Computed values

## reaction IrCl* → Ir* + Cl* on Al/Ir-terminated IrAl(110) precovered with 3.9 I per nm², A = 1.02 nm²
rev-vdW-DF2 results
TS Ir···Cl distance (bond cleavage): 2.91 Å
imaginary frequency of the transition state (magnitude, rigid slab): 85 1/cm
Bader charge on the adsorbate in the transition state (net): -1.49 e
ΔE_ZPE‡ for the forward reaction: -0.02 eV

## amorphous ternary oxide containing gallium and zinc in a mole ratio of 2 to 1, H atom (neighbours Ga at 1.69 Å (which has 3 O), Ga at 1.74 Å (3 O); nearest O at 2.60 and 2.63 Å) at an O vacancy holding one H (charge 0; as H on metal; the missing O was bonded to 2 Ga and 1 Zn; nearest metals Ga at 1.8 Å, Ga at 1.8 Å, Zn at 2.2 Å, Ga at 3.0 Å and Zn at 3.1 Å)
HSE06 on r²SCAN geometries results
remark: a learned potential made the glass; this form is never the stable one in HSE06
spin-up minus spin-down s-electron count in the atomic PAW sphere: 0.000 electrons

## Zn2SnO4 [P4122], Zr on Zn's site, on the 4a site with 6 O neighbours at a mean 2.13 Å
r²SCAN results
distance between Zr and its nearest neighbor O in the +2 charge state: 2.02 Å
Zr off-site displacement, q = +2: 0.10 Å

## cubic Cu2O [Pn-3m], substitutional Pb impurity at the Cu site
r²SCAN results
remark: this charge state isn't settled
net atomic charge of Pb from Bader analysis, defect charge state 0: 0.63 e

## the aqueous cleavage of the Si-N bond of Si(NHSiH3)(NH2)2-NHSiH3 (a cluster model of silicon nitride) by water, 3 further explicit waters, in pure water, associative path
PBE0-D3(BJ)/SMD//B3LYP-D4 results
remark: this method missed its lab check; in ωB97M-V/SMD it lies below a neighboring minimum, so is no barrier from that side
G(TS3, H transfer) − G(isolated reactants) at 25 °C: 30.5 kJ/mol

## cubic RuAl [Pm-3m], vacancy-assisted Re migration, substitutional on the Al site, paired with an Al vacancy, chemical potentials limited by the elemental phases or spontaneous vacancy formation, competing compounds neglected
optB86b-vdW on r²SCAN geometries results
remark: the same calculation in r2SCAN missed its lab check; the vacancy wasn't relaxed in its final electronic state; diffusion in real samples may be far faster
Ea for diffusion, equilibrium cv, Ru-rich: 6.78 eV
Ea for diffusion, equilibrium cv, Al-rich: 8.04 eV

## Cl/Al(111) at a coverage of 7.3 atoms/nm², recoil ejection of Cl from the surface, topmost Cl, bonded to 1 surface Al atom, initial velocity along the outward normal, 0.83 nm² supercell, T = 0 K
r²SCAN molecular dynamics results
remark: not checked against measurements
estimated outward kinetic energy of the ejected Cl atom after a recoil of 6.661 eV: 0.52 eV
estimated outward kinetic energy of the ejected Cl atom after a recoil of 7.364 eV: 1.50 eV

## Sb_Mg-doped MgZnO2 (Pmc21) at 6.25% site fraction, 1.3×10²¹ Sb/cm³, ordered alloy, neutral dopant supercell, cell not relaxed after doping (undoped r2SCAN lattice), m site, no spin-orbit
HSE06 on r²SCAN geometries results
remark: not checked against measurements; another form is close in energy, and other methods may prefer it
dopant-induced shift of the lowest CBM sublevel: -3.005 eV
spectral weight of the lowest level formed by splitting of the conduction band edge Ec: 14 %
dopant-induced shift of the second-lowest CBM sublevel: 0.160 eV
spectral weight of the second-lowest sublevel of the split CBM: 82 %

## metal-ferroelectric-metal stack of (001)-oriented P4mm PbZr0.5Ti0.5O3 and Au(001) electrodes at zero bias, 17 cation planes thick, ending in PbO, ordered alloy, fcc Au strained to fit the film, abrupt single-domain model
LDA on r²SCAN+rVV10 geometries results
remark: the same calculation in r2SCAN+rVV10 missed its lab check; includes any change in the interface's bonding
Φn(P away from electrode) − Φn(P toward electrode): 1.10 eV

## hydroxylated α-Al2O3(0001), with 15.3 bridging OH per nm², ordered monolayer of the aminosilane C10H16F9NSi (O-H* + R-SiMe2(NMe2) → O-SiMe2R* + HNMe2, R = 1H,1H,2H,2H-perfluorohexyl), 2.04 molecules per nm², 2 per cell
rev-vdW-DF2 results
remark: this kind of calculation missed its lab check
molecular layer thickness, taken as the vertical distance from the uncoated surface's top atom to the layer's top atom, H not counted: 8.3 Å

## amorphous In-Ga-Zn oxide (In:Ga:Zn = 2:1:3), In atom (bonded to 4 O at 2.04 to 2.10 Å), defect-free, quenched sample 3
LAK on r²SCAN geometries results
remark: such values missed their lab check, which had only other elements; a learned potential made the glass
C_Q(¹¹⁵In): -151 MHz

## surface reaction SiClI2(a) → SiClI(a) + I(a) on the Si termination of HfSi(210) (unit cell axes b < c < a)
harmonic transition-state theory on optB88-vdW//rev-vdW-DF2 results
remark: the same calculation in rev-vdW-DF2 missed its lab check on barriers
log10 of the forward rate coefficient in s⁻¹ at 200 °C: 12.0
log10 of the forward rate coefficient in s⁻¹ at 300 °C: 12.1
log10 of the forward rate coefficient in s⁻¹ at 400 °C: 12.2
log10 of the reverse rate constant in s⁻¹ at 300 °C, per site at unit coverages: 9.4